Calculated properties

We ran r2SCAN on a Sn_Ta center in Ta2C in P-3m1, #164 and found that its Bader charge of Sn is 0.14 e, its magnetic moment of Sn is 0 μB, its relaxation volume is 2.7 Å³, its shortest Sn-C distance is 2.46 Å and its shortest Sn-Ta distance is 2.85 Å. When an F atom (bonded to Si of the surface; one of 3 alike) of reacted NF3 (split into N (on Si) and 3 × F (on Si)) on fluorine-passivated Si(100)-2×1 surface with a single F on every dimer atom (adsorbate coverage of 0.85 per nm²) is calculated with r2SCAN on r2SCAN+rVV10 geometries (remark: other products may be lower), the Bader charge of F (ground state) is -0.82 e, the Bader charge of F (with the core hole, counting its charge) is 0.01 e, the adsorbate's gain of Bader electrons with the core hole (which overstates the charge transfer) is 0.17 and the range of the initial-state F 1s shifts over the like atoms (highest less lowest) is 0.32 eV. We ran BEEF-vdW on rev-vdW-DF2 geometries on an ordered monolayer of the phosphonic acid C11H25O3P (R-PO(OH)2 → RPO3H* + H*, R = undecyl, H* on a surface anion) on bare GaN(10-10) (2.43 molecules per nm², 2 per cell) (remark: this kind of calculation missed its lab check; such changes were mostly too negative; protons moved, so the layer isn't quite the equation's product) and found that its change in work function on coating (the step in the vacuum level, with no band bending) is 0.68 eV. We ran LAK on r2SCAN geometries on an O atom (bonded to 4 In; 2.91 Å from the defect) at an O vacancy with one H 2.1 Å away (charge -1; as H on metal; the missing O was bonded to 3 In; the metals nearest to the vacant site are In at 1.6 Å, In at 1.8 Å, In at 2.1 Å, In at 3.6 Å and In at 3.8 Å) in non-crystalline In2O3 (remark: such values missed their lab check; a learned potential made the glass; it may ionize in a larger cell; metals trap two of the electrons, and in HSE06 such forms are almost never as stable as charge +1) and found that its quadrupole coupling C_Q of ¹⁷O is 2.46 MHz. We ran HSE06 on r2SCAN geometries on an In atom (bonded to 6 O; 2.81 Å from the defect) at interstitial H (charge -1; as a hydroxyl; nearest metals In at 2.4 Å, Ga at 2.6 Å, In at 2.6 Å, In at 2.7 Å and In at 2.8 Å) in In-Ga-O in the amorphous phase (In:Ga at. ratio 3:1) (remark: such values missed their lab check, which had only other elements; a learned potential made the glass; it may ionize in a larger cell; metals trap two of the electrons, and in HSE06 such forms are almost never as stable as charge +1) and found that its quadrupole coupling C_Q of ¹¹⁵In is 105 MHz. When the (Sc_Hf + V_O) complex in ordered Hf0.5Zr0.5O2 in Pc, #7 (2Hf+2Zr-coordinated O site (mean 2.19 Å), net spin polarization 1 μB in the 0 charge state and 0 μB in the -1 charge state, 0 state taken in its metastable configuration) is calculated with DD-r2SCAN (remark: such barriers missed their lab check, and real ones can be far lower), the classical capture barrier from the configuration-coordinate curves (electron capture at charge 0) is 0.26 eV and the Marcus capture barrier (electron capture at charge 0) is 0.21 eV. When the band of the umbrella of CH3 bonded to three Ru (one mode per cell) at the reacting site after the step AlMe2(OiPr) → AlMe(OiPr)* + Me* on clean Ru(0001) surface (in-plane cell area of 1.0 nm²) is calculated with r2SCAN+rVV10 (remark: not checked against measurements; the product may have lower forms), the infrared intensity (per cell, field normal to the surface) is 10 km/mol. When the aqueous cleavage of the Nb-N bond of NbO(OH)2-NHNbO(OH)2 (a cluster model of the oxidised surface of a nitride of Nb) by H3PO4 (3 further explicit waters, etchant at 1 mol/L, a path on which the metal first binds the new group) is calculated with ωB97M-V/C-PCM//B3LYP-D4 (remark: this method missed its lab check; the change with temperature is unreliable; the metal has fewer neighbors than in many solids, so may react far more easily than its film; the metal may hold too few waters; ωB97M-V's barriers on metals are below measured ones; forms with a further bridge, which can be much lower, were left out), the log10 of the Eyring rate per bond in s⁻¹ (80 °C, 1 mol/L of etchant) is 8.5 and the log10 of the Eyring rate per bond in s⁻¹ (160 °C, 1 mol/L of etchant) is 9.3. We ran BEEF-vdW on rev-vdW-DF2 geometries on an ordered monolayer of the phosphonic acid C7H9O3P (R-PO(OH)2 → RPO3H* + ½ H2, R = benzyl) on bare Au(111) surface (remark: this kind of calculation missed its lab check; without the herringbone reconstruction) and found that its packing density with the lowest energy per molecule (out of 3.43, 3.92 and 4.58) is 3.43 molecules/nm². When the reactant complex of the gas-phase ligand exchange NbH3Cp2 + Al(CH3)3 → NbH3(CH3)Cp + Al(CH3)2Cp (singlet) is calculated with PBE0-D3(BJ)//ωB97X-D3(BJ) (remark: not checked against measurements), the enthalpy at 298 K relative to the separated reactants is -72.2 kJ/mol. We ran PBEsol on r2SCAN geometries on Ag on Al's site in V2AlC in P63/mmc (remark: not checked against measurements) and found that its solution energy (against bulk Ag and bulk Al) is 1.16 eV. When an O atom (bonded to 4 In; 2.92 Å from the defect) at an O vacancy with one H 2.6 Å away (charge -1; as H on metal; the missing O was bonded to 3 In and 1 Zn; the metals nearest to the vacant site are Ga at 1.7 Å, In at 1.7 Å, In at 2.5 Å, In at 2.9 Å and Zn at 3.2 Å) in amorphous In-Ga-Zn oxide (In:Ga:Zn = 4:1:1) is calculated with r2SCAN (remark: such values missed their lab check; a learned potential made the glass; metals trap two of the electrons, and in HSE06 such forms are almost never as stable as charge +1), the quadrupole coupling C_Q of ¹⁷O is 1.84 MHz and the field-gradient asymmetry η is 0.46. When a single W adatom on Cu(111) with Mn in a quarter of its top layer is calculated with RPBE (remark: the same calculation in r2SCAN+rVV10 missed its lab check on metal adatoms; functionals disagree on its spin; the added element's arrangement is assumed), the adsorption energy from the free atom (negative if bound) is -3.791 eV. We ran r2SCAN+rVV10 on the reaction GaCl(g) + H* → GaHCl* (insertion in a surface bond) at a surface N atom on H-covered AlN(000-1) (H on three top atoms in four, 1.00 nm² cell) and found that its length of the new Ga-N bond in the product is 2.05 Å and its length of the new Ga-H bond in the product is 1.56 Å. We ran HISS on indium on the hafnium site near the interface of a-HfO2 on a-InGaZn4O7 (z = 2.0 Å into a-HfO2 (z = 0 at interface 2), bonding neighbors: 8 O) (remark: one site in one model; includes a wider rearrangement of the stack; involves a charge at which the stack's own anions bond to each other; not converged with the cell's size; the same calculation in HSE06 missed its lab check) and found that its effective correlation energy U (charge 0) is 0.61 eV. When the (Si_Ga + Si_Ga) complex in GaP (charge 0, Cs symmetry, local vibrational mode: the 3rd highest of 6) is calculated with r2SCAN (remark: the structure may be metastable in r2SCAN), the share of the mode's kinetic energy (on the defect's Si with the longer distance to its nearest P) is 0.52, the share of the mode's kinetic energy (on a P 2.28 Å from the defect's Si, the higher in share of 2 such) is 0.18, the share of the mode's kinetic energy (on a P 2.28 Å from the defect's Si, the lower in share of 2 such) is 0.17, the share of the mode's kinetic energy (on the defect's Si with the shorter distance to its nearest P) is 0.05, the share of the mode's kinetic energy (on a P 2.27 Å from the defect's Si, the higher in share of 2 such) is 0.03 and the share of the mode's kinetic energy (on a P 2.27 Å from the defect's Si, the lower in share of 2 such) is 0.02.